Calculated properties

Cs3Hg4 (C2/m) by r2SCAN+rVV10 -> volume 41.7 Å³/atom
ordered MgIn₀.₂₅Al₀.₇₅CrS₄ (#10) by HSE -> formation energy -1.23 eV/atom
MnFe₃Al₄ (#123) by r²SCAN -> calculated band gap 0.00 eV
Cu₂MgGeTe₄ (#121) by r2SCAN+rVV10 (remark: no self-trapped carrier was found) -> hole self-trapping energy 0.00 eV